Task: estimate the DFT-r2SCAN result for Zn2SrO3 [Immm].
Answer: rms displacement at 298 K (Sr, a) 0.079 Å, rms displacement at 298 K (Sr, b) 0.102 Å, rms displacement at 298 K (Sr, c) 0.082 Å, rms displacement at 298 K (Zn, a) 0.081 Å, rms displacement at 298 K (Zn, b) 0.077 Å and rms displacement at 298 K (Zn, c) 0.069 Å

Q: What does r²SCAN+rVV10 give for MgGa2Te4 [P-42m]?
A: The rms displacement at 298 K (Mg, c) is 0.124 Å, the rms displacement at 298 K (Mg, perpendicular to c) is 0.134 Å, the rms displacement at 298 K (Ga, c) is 0.133 Å, the rms displacement at 298 K (Ga, perpendicular to c) is 0.119 Å, the rms displacement at 298 K (Te, c) is 0.124 Å and the rms displacement at 298 K (Te, perpendicular to c) is 0.122 Å.

Q: What does r²SCAN+U give for CoMg2F6 [R3]?
A: The rms displacement at 298 K (Mg, c) is 0.085 Å, the rms displacement at 298 K (Mg, perpendicular to c) is 0.087 Å, the rms displacement at 298 K (Co, c) is 0.094 Å, the rms displacement at 298 K (Co, perpendicular to c) is 0.078 Å, the rms displacement at 298 K (F, c) is 0.101 Å and the rms displacement at 298 K (F, perpendicular to c) is 0.099 Å.

Task: estimate the DFT-r2SCAN result for BeKPO4 [Pna21].
Answer: rms displacement at 298 K (P, a) 0.075 Å, rms displacement at 298 K (P, b) 0.071 Å, rms displacement at 298 K (P, c) 0.069 Å, rms displacement at 298 K (O, a) 0.111 Å, rms displacement at 298 K (O, b) 0.112 Å and rms displacement at 298 K (O, c) 0.092 Å

Q: What does DFT-r2SCAN give for Pd2Co [Immm]?
A: The rms displacement at 298 K (Co, a) is 0.087 Å, the rms displacement at 298 K (Co, b) is 0.073 Å, the rms displacement at 298 K (Co, c) is 0.084 Å, the rms displacement at 298 K (Pd, a) is 0.072 Å, the rms displacement at 298 K (Pd, b) is 0.079 Å and the rms displacement at 298 K (Pd, c) is 0.075 Å.

Q: What does DFT-r2SCAN give for monoclinic W3Gd2O12?
A: The rms displacement at 298 K (Gd, a) is 0.073 Å, the rms displacement at 298 K (Gd, b) is 0.074 Å, the rms displacement at 298 K (Gd, c) is 0.074 Å, the rms displacement at 298 K (W, a) is 0.074 Å, the rms displacement at 298 K (W, b) is 0.079 Å and the rms displacement at 298 K (W, c) is 0.078 Å.

Task: estimate the DFT-r2SCAN result for ordered Ga0.25Al1.75O3 [R-3].
Answer: rms displacement at 298 K (Ga, c) 0.055 Å, rms displacement at 298 K (Ga, perpendicular to c) 0.052 Å, rms displacement at 298 K (Al, c) 0.055 Å, rms displacement at 298 K (Al, perpendicular to c) 0.054 Å, rms displacement at 298 K (O, c) 0.060 Å and rms displacement at 298 K (O, perpendicular to c) 0.057 Å

Q: What does DFT-r2SCAN give for V2Nb4Si5 [Ibam]?
A: The rms displacement at 298 K (Si, a) is 0.061 Å, the rms displacement at 298 K (Si, b) is 0.061 Å and the rms displacement at 298 K (Si, c) is 0.072 Å.

Q: What does r²SCAN+U give for Re2CoBa4O12 [R-3m]?
A: The rms displacement at 298 K (Ba, c) is 0.088 Å, the rms displacement at 298 K (Ba, perpendicular to c) is 0.081 Å, the rms displacement at 298 K (Co, c) is 0.077 Å, the rms displacement at 298 K (Co, perpendicular to c) is 0.071 Å, the rms displacement at 298 K (Re, c) is 0.064 Å and the rms displacement at 298 K (Re, perpendicular to c) is 0.060 Å.

Q: What does DFT-r2SCAN give for ordered MgSe0.5S0.5 [R-3m]?
A: The rms displacement at 298 K (Mg, c) is 0.099 Å, the rms displacement at 298 K (Mg, perpendicular to c) is 0.100 Å, the rms displacement at 298 K (Se, c) is 0.084 Å, the rms displacement at 298 K (Se, perpendicular to c) is 0.083 Å, the rms displacement at 298 K (S, c) is 0.084 Å and the rms displacement at 298 K (S, perpendicular to c) is 0.085 Å.

Task: estimate the DFT-r2SCAN result for BaGeOF4 [Pbcm].
Answer: rms displacement at 298 K (O, a) 0.094 Å, rms displacement at 298 K (O, b) 0.097 Å, rms displacement at 298 K (O, c) 0.084 Å, rms displacement at 298 K (F, a) 0.119 Å, rms displacement at 298 K (F, b) 0.105 Å and rms displacement at 298 K (F, c) 0.116 Å

Q: What does DFT-r2SCAN give for Sn2Mn2Ba [I4/mmm]?
A: The rms displacement at 298 K (Ba, c) is 0.107 Å, the rms displacement at 298 K (Ba, perpendicular to c) is 0.095 Å, the rms displacement at 298 K (Mn, c) is 0.097 Å, the rms displacement at 298 K (Mn, perpendicular to c) is 0.119 Å, the rms displacement at 298 K (Sn, c) is 0.101 Å and the rms displacement at 298 K (Sn, perpendicular to c) is 0.103 Å.

Q: What does DFT-r2SCAN give for TiGeSi [C2/c]?
A: The rms displacement at 298 K (Si, a) is 0.074 Å, the rms displacement at 298 K (Si, b) is 0.082 Å and the rms displacement at 298 K (Si, c) is 0.073 Å.

Q: What does r²SCAN+U give for Fe4SrBaO8 [P-31m]?
A: The rms displacement at 298 K (O, c) is 0.115 Å and the rms displacement at 298 K (O, perpendicular to c) is 0.115 Å.

Task: estimate the r²SCAN+rVV10 result for Sn2P2Se6 [P21/c].
Answer: rms displacement at 298 K (Se, a) 0.122 Å, rms displacement at 298 K (Se, b) 0.125 Å and rms displacement at 298 K (Se, c) 0.124 Å

Q: What does r²SCAN+rVV10 give for YLaS3 [Pnma]?
A: The rms displacement at 298 K (S, a) is 0.100 Å, the rms displacement at 298 K (S, b) is 0.123 Å and the rms displacement at 298 K (S, c) is 0.110 Å.

Q: What does DFT-r2SCAN give for WBaO4-II?
A: The rms displacement at 298 K (O, a) is 0.103 Å, the rms displacement at 298 K (O, b) is 0.099 Å and the rms displacement at 298 K (O, c) is 0.106 Å.

Task: estimate the DFT-r2SCAN result for PbNiY [Pnma].
Answer: rms displacement at 298 K (Pb, a) 0.095 Å, rms displacement at 298 K (Pb, b) 0.081 Å and rms displacement at 298 K (Pb, c) 0.086 Å

Q: What does DFT-r2SCAN give for monoclinic YKRb2F6?
A: The rms displacement at 298 K (Y, a) is 0.114 Å, the rms displacement at 298 K (Y, b) is 0.110 Å, the rms displacement at 298 K (Y, c) is 0.114 Å, the rms displacement at 298 K (F, a) is 0.183 Å, the rms displacement at 298 K (F, b) is 0.182 Å and the rms displacement at 298 K (F, c) is 0.192 Å.

Task: estimate the r²SCAN+rVV10 result for InAgGeSe4 [I-4].
Answer: rms displacement at 298 K (Se, c) 0.139 Å and rms displacement at 298 K (Se, perpendicular to c) 0.126 Å

Q: What does DFT-r2SCAN give for ScOF [P21/c]?
A: The rms displacement at 298 K (Sc, a) is 0.073 Å, the rms displacement at 298 K (Sc, b) is 0.074 Å, the rms displacement at 298 K (Sc, c) is 0.080 Å, the rms displacement at 298 K (O, a) is 0.093 Å, the rms displacement at 298 K (O, b) is 0.087 Å and the rms displacement at 298 K (O, c) is 0.089 Å.

Q: What does DFT-r2SCAN give for YOF [Pnma]?
A: The rms displacement at 298 K (F, a) is 0.092 Å, the rms displacement at 298 K (F, b) is 0.099 Å and the rms displacement at 298 K (F, c) is 0.130 Å.

Q: What does r²SCAN+U give for tetragonal spinel Mn2ZnO4?
A: The rms displacement at 298 K (Zn, c) is 0.076 Å, the rms displacement at 298 K (Zn, perpendicular to c) is 0.075 Å, the rms displacement at 298 K (Mn, c) is 0.075 Å, the rms displacement at 298 K (Mn, perpendicular to c) is 0.061 Å, the rms displacement at 298 K (O, c) is 0.083 Å and the rms displacement at 298 K (O, perpendicular to c) is 0.070 Å.

Q: What does r²SCAN+rVV10 give for CrS2 [R3m]?
A: The rms displacement at 298 K (Cr, c) is 0.089 Å, the rms displacement at 298 K (Cr, perpendicular to c) is 0.068 Å, the rms displacement at 298 K (S, c) is 0.090 Å and the rms displacement at 298 K (S, perpendicular to c) is 0.080 Å.